DFT results

Formula & System & Functional & Remark & Result \\
\hline
clean m-ZrO$_2$($\bar{1}$11) & Cl atom (in Cl3Ti; bonded to Ti) of the adsorbed product of the step TiCl3* → TiCl2* + Cl* (earlier: TiCl4 dissociates at its bond to Cl), surface concentration Γ = 0.75 nm⁻² & HSE06 ΔSCF on r2SCAN+rVV10 geometries & its lab check passed, but had no case like this; the product may have lower forms & Cl 2p3/2 BE (vs. E$_{vac}$ of the adsorbate-free surface, one-point calibration to experiment) 203.89 eV \\
Si$_{0.5}$Ge$_{0.5}$(100)(2×1) surface with one hydrogen atom bonded to each end of every dimer & Cl atom (in Cl3Si; bonded to Si; one of 3 alike) of the adsorbed product of the step Si-H* + SiCl4 → Si-SiCl3* + HCl, surface concentration Γ = 0.82 nm⁻² & HSE06 ΔSCF on r2SCAN+rVV10 geometries & its lab check passed, but had no case like this; one random arrangement of the alloy; the product may have lower forms & Cl 2p3/2 BE (vs. E$_{vac}$ of the adsorbate-free surface, one-point calibration to experiment) 204.39 eV \\
silanol-terminated SiO$_2$ (α-cristobalite, (101) face) with 4.9 single ≡Si–OH sites per nm² & Cl atom (in Cl3HW; bonded to W; Cl-W 2.27 Å) of the adsorbed product of the step O-WCl4* + AlHMe2 → O-WHCl3* + AlMe2Cl (earlier: WCl5 binds at O-H and loses Cl as HCl), surface concentration Γ = 0.61 nm⁻² & PBEsol ΔSCF on r2SCAN+rVV10 geometries & its lab check passed, but had no case like this; the product may have lower forms; less sure, as electrons probably drifted into a level that the hole pulls down & Cl 2p3/2 BE (vs. E$_{vac}$ of the adsorbate-free surface, one-point calibration to experiment) 204.75 eV \\
clean m-HfO$_2$(001) & Cl atom (bonded to Ti; one of 2 alike) of intact adsorbed TiCl4, surface concentration Γ = 0.95 nm⁻² & PBEsol ΔSCF on r2SCAN+rVV10 geometries & its lab check passed, but had no case like this; the surface is metastable, as it has a lower form; at best metastable, as a reacted form is lower & Cl 2p3/2 BE (vs. E$_{vac}$ of the adsorbate-free surface, one-point calibration to experiment) 204.43 eV \\
bare Pt(111) surface & Cl atom (in Cl3Ti; bonded to Ti, and to Pt of the surface; one of 2 alike) of the adsorbed product of the step TiCl4 → TiCl3* + Cl*, surface concentration Γ = 0.94 nm⁻² & PBEsol ΔSCF on r2SCAN+rVV10 geometries & its lab check passed, but had no case like this; the program warned about the relaxation's electronic state; the product may have lower forms & Cl 2p3/2 binding energy (referenced to the Fermi level, calibrated to one measured line) 198.24 eV \\